* IrAsSe (Pca21): r2SCAN+rVV10 computed electronic band gap 1.40 eV
* AlYSi (P-6m2): PBEsol room-temperature resistivity 23.9 μΩ·cm